At the r2SCAN+rVV10 with HSE06 band edges level, Ru(0001) bonded to Ga$_{2}$O$_{3}$(01$\bar{1}$2) (corundum type) shows an n-SBH of 1.60 eV. At the r2SCAN+rVV10 level, a tetragonal Sn(110)/cubic Pd(111) junction shows a W$_{sep}$ of 3.13 J/m², a minimum interfacial distance of 2.52 Å and a contact potential difference Φ(Sn) − Φ(Pd) of -0.797 eV. At the r2SCAN+rVV10 level, a hexagonal Tl(10$\bar{1}$0)/cubic LiF(100) junction shows a minimum interfacial distance of 3.00 Å and an interface dipole potential of 0.501 eV. According to r2SCAN+rVV10 with HSE06 band edges, monoclinic LuNbO$_{4}$(010)/rhombohedral NaN$_{3}$(01$\bar{1}$2) has a valence band offset E$_{v}$(LuNbO$_{4}$) − E$_{v}$(NaN$_{3}$) of -1.29 eV and a conduction band offset E$_{c}$(LuNbO$_{4}$) − E$_{c}$(NaN$_{3}$) of -1.32 eV. According to r2SCAN+rVV10 with HSE06 band edges, P-4m2 Si3Ge(112) [diamond structure (110)] on R-3m KLaTe2(10-14) has a valence band offset E$_{v}$(Si$_{3}$Ge) − E$_{v}$(KLaTe$_{2}$) of 1.03 eV and a conduction band offset E$_{c}$(Si$_{3}$Ge) − E$_{c}$(KLaTe$_{2}$) of -0.101 eV. At the r2SCAN+rVV10 level, Ni(111) bonded to B-type pentoxide-type Ta$_{2}$O$_{5}$(100) shows an equilibrium interface separation d$_{eq}$ of 1.67 Å. At the r2SCAN+rVV10 with HSE06 band edges level, cubic PbTe(111)/rhombohedral Al$_{2}$O$_{3}$(0001) shows a valence band offset E$_{v}$(PbTe) − E$_{v}$(Al$_{2}$O$_{3}$) of 2.56 eV and a conduction band offset E$_{c}$(PbTe) − E$_{c}$(Al$_{2}$O$_{3}$) of -5.25 eV. According to r2SCAN+rVV10, a cubic NdSe(100)/cubic YSe(100) junction has a W$_{sep}$ of 1.28 J/m², a minimum interfacial distance of 2.86 Å and a contact potential difference Φ(NdSe) − Φ(YSe) of 0.209 eV. At the r2SCAN+rVV10 level, Fm-3m SrCl2(110) on Pm-3m BaSnO3(100), fit 3 shows a W$_{sep}$ of 1.16 J/m², a minimum interfacial distance of 2.47 Å and an interface dipole potential of 0.335 eV. At the r2SCAN meta-GGA level, Sc2Hf3N4 (space group P-3m1) shows an enthalpy of formation of -1.9 eV per atom. According to r2SCAN meta-GGA, Fe$_{5}$Ni$_{6}$Ge (iron nickel germanide) (space group P4/mmm, tetragonal) has a mean atomic volume of 11 Å3/atom. According to r2SCAN+rVV10 with HSE06 band edges, the cubic LaRh$_{2}$(111)/hexagonal SrIn$_{2}$P$_{2}$(0001) interface (remark: this method failed a lab check: a barrier's change between two metals on one substrate) has an n-SBH of 0.882 eV and a p-SBH of 0.121 eV. According to r2SCAN+rVV10, Fm-3m BaTe(100) on P-1 Mg2V2O7(010) has a W$_{sep}$ of 0.650 J/m², a minimum interfacial distance of 2.54 Å and an interface dipole potential of -0.593 eV. At the r2SCAN+rVV10 level, Fddd BaAu2P4(001) on Fm-3m CaO(100) shows a minimum interfacial distance of 1.74 Å. At the r2SCAN+rVV10 level, a tetragonal Hg$_{2}$GeSe$_{4}$(001)/orthorhombic InGaN$_{2}$(100) [wurtzite (11-20)] junction shows a W$_{sep}$ of 0.955 J/m², a minimum interfacial distance of 2.13 Å and an interface dipole potential of -0.333 eV. According to r2SCAN+rVV10, a trigonal Sc$_{2}$C(0001)/cubic CaO(100) junction (remark: this method failed a lab check: work of separation) has a W$_{sep}$ of 0.425 J/m². At the r2SCAN+rVV10 with HSE06 band edges level, orthorhombic Sr$_{2}$Ta$_{2}$O$_{7}$(010)/cubic GaN(110) shows a valence band offset E$_{v}$(Sr$_{2}$Ta$_{2}$O$_{7}$) − E$_{v}$(GaN) of -1.30 eV and a conduction band offset E$_{c}$(Sr$_{2}$Ta$_{2}$O$_{7}$) − E$_{c}$(GaN) of 0.0503 eV. According to r2SCAN+rVV10 with HSE06 band edges, orthorhombic PtO$_{2}$(110)/cubic ZnS(110) has a valence band offset E$_{v}$(PtO$_{2}$) − E$_{v}$(ZnS) of 0.523 eV and a conduction band offset E$_{c}$(PtO$_{2}$) − E$_{c}$(ZnS) of -0.768 eV. At the r2SCAN meta-GGA level, CaCu$_{2}$O$_{2}$ (calcium copper oxide) (space group I4$_{1}$/amd, tetragonal) shows a bulk modulus K of 92 GPa. At the r2SCAN meta-GGA level, La$_{3}$AlGe (lanthanum aluminum germanide) (space group Pmc2$_{1}$, orthorhombic) shows a bulk modulus K of 48 GPa. At the HSE06 with r2SCAN's spin-orbit shift level, a MgI$_{2}$/ZrSe$_{3}$ van der Waals heterostructure shows a calculated band gap E$_{g}$ of ZrSe$_{3}$ of 1.22 eV and a calculated band gap E$_{g}$ of MgI$_{2}$ of 4.25 eV. According to r2SCAN+rVV10 with HSE06 band edges, P63/mmc MoS2(0001) on R-3c Al2O3(0001) has a valence band offset E$_{v}$(MoS$_{2}$) − E$_{v}$(Al$_{2}$O$_{3}$) of 1.37 eV and a conduction band offset E$_{c}$(MoS$_{2}$) − E$_{c}$(Al$_{2}$O$_{3}$) of -5.38 eV. At the r2SCAN+rVV10 with HSE06 band edges level, tetragonal NbO$_{2}$(100)/cubic BN(110) shows a valence band offset E$_{v}$(NbO$_{2}$) − E$_{v}$(BN) of 1.15 eV and a conduction band offset E$_{c}$(NbO$_{2}$) − E$_{c}$(BN) of -3.13 eV. At the r2SCAN+rVV10 with HSE06 band edges level, PtO2 on WSe2 (remark: this method failed a lab check: barrier for holes) shows a valence band offset E$_{v}$(WSe$_{2}$) − E$_{v}$(PtO$_{2}$) of 2.81 eV.